Computed values

MACE-MPA-0+D3(BJ) (machine-learned potential) predicts that Cd1 Cl2 (R-3m) (+1.5% [1-100]/[0001] shear strain) has an energy relative to the unstrained cell of 0.076 meV/atom and a shear stress of 0.064 GPa. DFT (PBEsol) predicts that Au1 Co1 Te4 (P2_1/c) has a volume of 23 Å³ per atom. MACE-MPA-0 (machine-learned potential) gives Co1 Cr1 Ta1 (P3m1) a formation energy of 0.1 eV per atom. LDA (VWN) predicts that Mo2GaC MAX phase (P63/mmc) (+2.4% biaxial strain in the (0001) plane) has a density of states within about 0.2 eV of the Fermi level of 0.578 states/eV per atom.